DFT results

CH₃CH(CH₃)OH* → CH₃CH(CH₃)O* + H* on Ru(0001) precovered with 1.3 dmbd nm⁻², 1.59 nm² cell, dmbd: 2,3-dimethylbutadiene; r2SCAN+rVV10//rev-vdW-DF2 (remark: the same calculation in rev-vdW-DF2 missed its lab check on clean surfaces' barriers); activation barrier from the adsorbed reactant: 0.56 eV
the reaction H2* → 2 H* on Ir(211) precovered with 2.2 (Cp) per nm², 1.82 nm² cell; RPBE//rev-vdW-DF2 (remark: it may split as it lands; the saddle is mainly another motion than the bond's breaking); activation barrier from the adsorbed reactant: 0.21 eV
reaction MoHCp(CO)3* → MoH(CO)3* + (Cp)* on Mo(110) precovered with 1.7 (Cp) per nm², 1.75 nm² cell; optB88-vdW//rev-vdW-DF2 (remark: the same calculation in rev-vdW-DF2 missed its lab check on clean surfaces' barriers; an adsorbed state may be short-lived; it may split as it lands; only an estimate, as no saddle converged); activation barrier from the adsorbed reactant: 2.81 eV
Al(CH₃)₃Cl(ads) → Al(CH₃)₃(ads) + Cl(ads) on the Rh(100) surface; r2SCAN+rVV10//rev-vdW-DF2 (remark: the same calculation in rev-vdW-DF2 missed its lab check; further bonds break past the saddle); activation barrier from the adsorbed reactant: 0.28 eV